DFT results

When the (100) surface of Hf2IrSi2 [Immm] (3.8 Å film) is calculated with HSE, the calculated band gap is 0.0 eV.
We ran HSE12s on Al5NiCo2Ru2 [Amm2, #38] and found that its calculated band gap is 0.0 eV.
We ran GW (G0W0@r2SCAN) on a sheet of CoFCl [P2_1/m, #11] (1 layer) and found that its calculated band gap is 5.0 eV.
When a (100) film of Zr2Ge (about 8 Å thick) is calculated with HSE, the calculated band gap is 0.0 eV.